At the SCAN level, Ni2BiSbAsP in P21, No. 4 shows an electronic density of states near the Fermi level (within about 0.4 eV) of 0.381 states/eV per atom. According to DFT (r2SCAN), the Ga_In^× defect (site 2 of 3) in In3Ga4AlSb8 in Pm, No. 6 (supercell size: 32 atoms) has a mean outward NN displacement Δr around the defect of -0.112 Å and a maximum displacement of a host atom from its unrelaxed position of 0.124 Å. According to DFT-PBEsol, a neutral Mo vacancy (site 2 of 2) in WMoS3Se in Imm2 (24-atom cell) has a total spin moment per cell of 0.000 μB and a maximum site-projected spin moment of 0.000 μB. According to MS0, the (010) surface of MgCdO2 in Pmmn, No. 59 (4.5 Å thin film) has an ionisation energy of 5.02 eV. At the r2SCAN+rVV10 level, Ti substituting for Ge in GeAs2Te4 in R-3m (1 in 4) (remark: doubtful) shows a unit-cell edge length c of 40.14 Å. At the r2SCAN+D3(BJ)-ATM level, W substituting for In in YInO3 in P63cm (1 in 6) shows a total spin moment per cell of 1 μB and a maximum site-projected spin moment of 0.450 μB. At the mTASK level, the Ta_Zr^× defect in a sheet of Zr2TaSe6 (supercell size: 36 atoms) shows an E_vac − EF of 4.77 eV. At the PBEsol+D3(BJ) level, the (110) surface of SrO2 in Immm (9.1 Å film) shows an electron affinity χ of 1.43 eV. According to hybrid DFT (HSE06), Cd4Sn5GeO16 in P-1, No. 2 has a computed largest gap near EF of 2.638 eV and a computed energy gap between occupied and unoccupied states of 2.638 eV. According to BLYP, the (101) surface of Nb3IrPt2 in P4/mmm (5.5 Å film) (remark: doubtful: it includes the strain energy of another functional's geometry) has a γ_surf of 1.79 J m⁻². At the r2SCAN+D3(BJ) level, the (100) surface of Al6PAs5 in C2, No. 5 (6.0 Å thin film) shows an ionisation energy of 5.71 eV. According to DFT-PBEsol, the (100) surface of Sc4FeRh3 in I4/mmm, No. 139 (8.9 Å thin film) has a mean NN distance of 2.662 Å, a vertical distance between the film's topmost and bottommost nuclei of 6.841 Å and a minimum distance between any two atoms of 2.593 Å.